Simulation summary

thermal atomic layer deposition of CoSi2 on the silicon-terminated (111) surface of CoSi2 from Co(1,4-diisopropyl-1,4-diazabutadiene)2 followed by Si2H6, doses: 10 Pa for 2 s then 100 Pa for 10 s, with 5 s purges, iPr-dad: 1,4-diisopropyl-1,4-diazabutadiene by a mean-field microkinetic model on r2SCAN+rVV10//rev-vdW-DF2 (worse than guessing on published processes) (remark: this model missed its lab check; growth from the precursor alone may be false; the model has no sink for the precursor's carbon, so any that stays limits growth; no growth of CoSi2, with solid Si3N4 favoured; that may be false, as this functional puts deposition too far uphill) -> net Co growth per cycle (200 °C) 0.00 atoms/nm², net Si growth per cycle (200 °C) 0.00 atoms/nm², net Co growth per cycle (300 °C) 0.00 atoms/nm², net Si growth per cycle (300 °C) 0.00 atoms/nm², net Co growth per cycle (400 °C) 0.00 atoms/nm², net Si growth per cycle (400 °C) 0.00 atoms/nm²
thermal ALD of CoSi on Co/Si-terminated CoSi(100) from CoCl2, then SiH4, doses: 10 Pa for 2 s then 100 Pa for 10 s, with 5 s purges by a mean-field microkinetic model on rev-vdW-DF2 (worse than guessing on published processes) (remark: this model missed its lab check; growth from the precursor alone may be false; some by-products' volatility is assumed; unlimited, CVD-like growth from an endless supply of gas, off the film's composition; the amount may depend on the film's assumed reach) -> net Co growth per cycle (400 °C) 40 atoms/nm², net Si growth per cycle (400 °C) 81 atoms/nm²